Computed values

- HfZrGe2O8 [I-4]: mBJ (remark: doubtful) hole mass (harmonic mean over directions) 1.681 m_e
- BaBr2Cl4Cs2Sn [I4/mmm, #139]: DFT (r2SCAN) hole mass (harmonic mean over directions) 0.614 m_e
- In2SSe [P-6m2, #187]: PBE+D3(BJ) hole mass (harmonic mean over directions) 0.181 m_e
- Al2SSe, sheet, +1% biaxial strain in its plane: DFT (r2SCAN) hole mass (harmonic mean over directions) 2.610 m_e, energy relative to the unstrained cell 1.888 meV/atom, mean in-plane stress, positive in tension 1.066 N/m
- Ba3In2O6 [I4/mmm, #139]: DFT-LDA hole mass (harmonic mean over directions) 1.176 m_e
- AlInMgO4 [R3m, #160], +1.5% shear strain between [11-20] and [0001]: DFT-LDA (remark: doubtful) hole mass (harmonic mean over directions) 2.314 m_e
- O6Pb2TaY [Amm2, #38], +4.5% uniaxial strain along [010]: DFT (PBEsol) hole mass (harmonic mean over directions) 0.780 m_e
- Cd3Mg3P4 [P-42m, #111]: DFT (PBEsol) (remark: doubtful) hole mass (harmonic mean over directions) 0.167 m_e
- BaSrZnO3 [Imm2]: DFT (PBE) (remark: doubtful) hole mass (harmonic mean over directions) 1.570 m_e
- Ga2Al2PAs3 [P-4m2], +1% biaxial strain in the (001) plane, other dimensions held: optB88-vdW hole mass (harmonic mean over directions) 0.175 m_e
- O6PbSnTi2 [P4/mmm, #123], at 1.5 GPa: DFT (PBEsol) hole mass (harmonic mean over directions) 0.382 m_e
- MgCdZn2S4 [P3m1], -0.75% biaxial strain in the (0001) plane: DFT (PBEsol) hole mass (harmonic mean over directions) 0.516 m_e, energy relative to the unstrained cell 0.919 meV/atom, mean in-plane stress, positive in tension -0.907 GPa
- La2NiO4 [Fmmm, #69], +3% shear strain between [110] and [001]: DFT (PBE) (remark: doubtful) hole mass (harmonic mean over directions) 0.529 m_e
- cubic perovskite BaO3Ti, +1% uniaxial strain along [110]: DFT (r2SCAN) (remark: doubtful) hole mass (harmonic mean over directions) 1.195 m_e
- O4SiTi [P-3m1, #164], on the lattice of HfSiO4: PBE+U hole mass (harmonic mean over directions) 1.584 m_e
- SnMgO2 [P4mm]: PBE+D3(BJ) (remark: doubtful) hole mass (harmonic mean over directions) 1.686 m_e
- Ti2Pt2GeSi [R3m]: optB88-vdW hole mass (harmonic mean over directions) 0.707 m_e
- BrMg2P [R3m, #160], -3% biaxial strain in the (11-20) plane, other dimensions held: DFT (PBE) (remark: doubtful) hole mass (harmonic mean over directions) 0.361 m_e
- Zr2SnPtS8 [C2/m]: GFN1-xTB (tight binding) (remark: doubtful: the gap is so narrow that the bands may be inverted) hole mass (harmonic mean over directions) 0.775 m_e
- Al4As3P [I-42m, #121]: PBE+D3(BJ) hole mass (harmonic mean over directions) 0.269 m_e
- LiInPI [R3m], at 2 GPa: DFT (PBEsol) (remark: doubtful) hole mass (harmonic mean over directions) 0.394 m_e
- GeHfO4 [P-4m2, #115]: DFT (r2SCAN) (remark: doubtful) hole mass (harmonic mean over directions) 1.653 m_e
- rutile HfO2 [P42/mnm]: DFT-LDA hole mass (harmonic mean over directions) 1.892 m_e
- HfPt2S8Ti [C2/m, #12], on the lattice of HfTiSn2S8: DFT (PBE) (remark: doubtful) hole mass (harmonic mean over directions) 0.551 m_e